Simulation summary

compound & symmetry & system & method & remark & result \\
\hline
o-HfO2 & Pca21 & V_{O}-F_{O} pair, charge 0, spin 1/2, on the O site with 3 Hf at a mean 2.10 Å and the O site with 4 Hf at a mean 2.18 Å, about C1 symmetry, nucleus: Hf with 7 O at 2.03 to 2.26 Å, 5.9 Å from the atom with the most spin & hybrid DFT (HSE06) & the electron may be partly the host's own & spin density integrated over the atom's Voronoi cell 0.003 electrons; integrated d spin density inside the atomic PAW sphere 0.003 electrons \\
4H-SiC & P63mc & Ru_{Si} center, 4H polytype, charge +1, spin 1/2, on the hexagonal site of Si, about C1 symmetry, nucleus: Si with 4 C at 1.87 to 1.92 Å, 3.1 Å from the atom with the most spin & r2SCAN on HSE06 geometries & sensitive to the k-mesh & spin density integrated over the atom's Voronoi cell 0.019 electrons \\
c-Si & - & W_{Si} center, charge -1, spin 1/2, about D2d symmetry, nucleus: Si with 3 Si at 2.35 to 2.36 Å and 1 W at 2.41 Å, 2.41 Å from the atom with the most spin, mean of 4 alike & hybrid DFT (HSE06) & - & spin density integrated over the atom's Voronoi cell 0.013 electrons; s contribution to the site's PAW-sphere spin magnetisation -0.005 electrons; spin-up minus spin-down p occupation in the atom's PAW sphere -0.013 electrons; integrated d spin density inside the atomic PAW sphere 0.007 electrons \\